With r2SCAN, we obtain for Ca1 Mg1 Si1 in #129 a density of 2.20 g/cm³, an energy above competing phases of 25 meV/atom and a cohesive energy of 3.30 eV/atom.
Calculations on BiAlF6 in Fm-3m with r2SCAN yield an electronic permittivity of 2.12, a lowest optical vibration at Γ of -49 cm⁻¹ and a highest vibration at Γ, with the longitudinal shift of 686 cm⁻¹.